First-principles data

When Cl bound to the V vacancy in vanadium nitride [P-6m2, #187] (Cl with 6 N and 3 V neighbors) is calculated with r2SCAN, the closest Cl-N contact is 2.10 Å, the closest Cl-V contact is 2.42 Å and the distance from Cl to the nearest ideal V lattice site (vacant) is 0.30 Å.